1. AsSeCl (P21/m), 2D sheet, 1 layer: MGGAC electron affinity χ 4.91 eV
2. WCr2, (001) surface slab, about 13 Å thick, with V for the outermost Cr: PBEsol+DMFT maximum PM-phase persistent d-shell moment 1.024 Bohr magnetons, maximum instantaneous local moment of a d shell 2.160 Bohr magnetons, quasi-particle mass in units of the bare band mass 1.698